DFT results

| crystal | space group | case | method | remark | result |
|---|---|---|---|---|---|
| Ga5PAs4 | R3m | +1% biaxial strain in the (0001) plane | PET-OMat-S (machine-learned potential) | - | strain energy Es 2.156 meV atom⁻¹; avg. in-plane stress (+ = tension) 1.432 GPa |
| hexagonal HfFeGe | #189 | (10-10) biaxial strain, ε∥ = -3%, ε⊥ = 0 | DFT-PBEsol | - | mean nearest-neighbour (NN) spacing 2.455 Å; shortest Fe–X distance (X in the first shell) 2.337 Å; longest Fe–neighbour distance in the first coordination sphere 2.932 Å |
| SnSi5 | Imm2 | at 0.5 GPa | GFN1-xTB (tight binding) | without LO-TO splitting | maximum zone-center phonon frequency (no LO-TO splitting) 484 1/cm |
| InAlPAs | R3m | - | PET-MAD-S 1.6+D3(BJ) (machine-learned potential) | - | volume per atom 23.9 Å³/atom |
| hexagonal BiNbTe4 | #187 | - | PBE+D3(BJ) | - | formation energy from the elements -0.15 eV/atom |
| orthorhombic BaPbSn2O6 | #38 | (001) biaxial strain, ε = +1% | DFT-PBE | - | longest Ba–neighbour distance in the first coordination sphere 3.049 Å; perpendicular strain ε⊥ along the (001) normal -0.622 % |
| tetragonal K2TiMoO6 | #123 | - | DFT-r2SCAN | - | formation energy from the elements -2.52 eV/atom |
| rhombohedral CoV2RuO6 | #146 | (0001) biaxial strain, ε∥ = +2%, ε⊥ = 0 | DFT-r2SCAN | doubtful | mean nearest-neighbour (NN) spacing 1.958 Å; shortest Co–X distance (X in the first shell) 1.994 Å; longest Co–neighbour distance in the first coordination sphere 2.189 Å |
| hexagonal TaCu5 | #182 | - | PET-MAD-S 1.6 (machine-learned potential) | - | formation energy from the elements 0.16 eV/atom |
| monoclinic Nb2W2Mo | #12 | (001) biaxial strain, ε∥ = -3%, ε⊥ = 0 | DFT (LDA) | - | electronic density of states near the Fermi level (within about 0.2 eV) 0.493 states/eV per atom; strain energy Es 59.30 meV atom⁻¹; avg. in-plane stress (+ = tension) -20.66 GPa |
| trigonal Al5GaN6 | #157 | - | DFT-PBE | - | electron effective mass m* 0.28 m_e |
| tetragonal LaYAl2O6 | #121 | (001) biaxial strain, ε = +1.6% | DFT-PBEsol | - | cell parameter a 5.341 Å; cell length c 7.455 Å; D_calc 5.898 g/cm^3; mean nearest-neighbour (NN) spacing 1.996 Å; shortest O–X distance (X in the first shell) 1.864 Å; longest O–neighbour distance in the first coordination sphere 1.928 Å |